formula & space group & theory & volume [Å³/atom] \\
\hline
Sc2PtAg & P4/mmm & SCAN & 18.4 \\